DFT results

formula & case & functional & minimum P-Rh distance from the solute [Å] & q$_{Bader}$ of the P solute [e] & Voronoi polyhedral volume of the P solute atom [Å3] \\
\hline
fcc Rh Σ11 (113)[1$\bar{1}$0] symmetric tilt grain boundary containing P solute & energetically preferred site, 0.84 nm² of boundary area per solute atom & r2SCAN & 2.19 & 0.29 & 10.0 \\